First-principles data

NbAlN₂ in P3m1, trigonal by r2SCAN → density of states N(E) averaged over approximately EF ± 0.2 eV 0.451 states/eV per atom, mean carrier speed at the Fermi energy 3.007 10⁵ m/s, direction-averaged Drude plasma frequency 3.182 eV, ωp (basal plane) 3.170 eV, c-axis Drude plasma frequency 3.205 eV, directionally averaged resistivity–mean free path product 16.38 10⁻¹⁶ Ω m²
ScZrRuRh in P4mm, tetragonal by rev-vdW-DF2 (remark: doubtful) → density of states N(E) averaged over approximately EF ± 0.2 eV 0.376 states/eV per atom, mean carrier speed at the Fermi energy 3.166 10⁵ m/s
RhAl in P2/m, monoclinic by rev-vdW-DF2 → density of states N(E) averaged over approximately EF ± 0.2 eV 0.586 states/eV per atom
ZrSi₂ in Cmcm, orthorhombic, uniaxially strained by +3% along [100] by LDA → density of states N(E) averaged over approximately EF ± 0.2 eV 0.281 states/eV per atom
Lu₂Sn in P6₃/mmc, hexagonal by HSE06 → density of states N(E) averaged over approximately EF ± 0.2 eV 1.082 states/eV per atom
AuIn₂Ag₂Sb in R-3m, rhombohedral by HSE06 → density of states N(E) averaged over approximately EF ± 0.2 eV 0.274 states/eV per atom
Co₂ZnSn in Fm-3m, cubic by r2SCAN → density of states N(E) averaged over approximately EF ± 0.2 eV 0.512 states/eV per atom, mean carrier speed at the Fermi energy 5.594 10⁵ m/s, spin polarization around the Fermi energy -1.45 %, largest atomic spin magnetic moment 0.734 Bohr magnetons
V₂Ga in I4/mmm, tetragonal, in the V₂Al lattice by r2SCAN → density of states N(E) averaged over approximately EF ± 0.2 eV 0.794 states/eV per atom, mean carrier speed at the Fermi energy 3.067 10⁵ m/s, direction-averaged Drude plasma frequency 4.069 eV, ωp (basal plane) 4.773 eV, directionally averaged resistivity–mean free path product 10.54 10⁻¹⁶ Ω m², product of resistivity and electron mean free path in the ab plane 7.622 10⁻¹⁶ Ω m²
SrMo₂Si₂C in P4/mmm, tetragonal by PBEsol → density of states N(E) averaged over approximately EF ± 0.2 eV 0.474 states/eV per atom, G_VRH 104.2 GPa, Young's modulus (Voigt–Reuss–Hill average) 255.5 GPa, C11 387.1 GPa, C12 76.16 GPa, C13 69.82 GPa
Nb2Ni in Fmmm by PBEsol → density of states N(E) averaged over approximately EF ± 0.2 eV 0.813 states/eV per atom, mean carrier speed at the Fermi energy 4.551 10⁵ m/s, G_VRH 69.14 GPa, Young's modulus (Voigt–Reuss–Hill average) 185.9 GPa, VRH Poisson's ratio 0.344, polycrystalline longitudinal elastic wave velocity vl 5.692 km/s
CaCuPtSi2 in I-4m2, +2.4% biaxial strain in the (001) plane, other dimensions held by HSE06 → density of states N(E) averaged over approximately EF ± 0.2 eV 0.347 states/eV per atom, elastic strain energy 13.94 meV per atom, mean in-plane stress σ∥ (positive = tensile) 5.224 GPa
Mo3Al2Cu3 in P-4m2 by rev-vdW-DF2 → density of states N(E) averaged over approximately EF ± 0.2 eV 0.621 states/eV per atom